With r2SCAN+rVV10, we obtain for the reaction SiHSiH3(g) + H* → SiH2(SiH3)* (insertion in a surface bond) at a surface Ge atom on Ge(111)-H surface (1.25 nm² cell) (remark: not checked against measurements; no saddle was found) an energy barrier measured from the start of the path of 0.00 eV.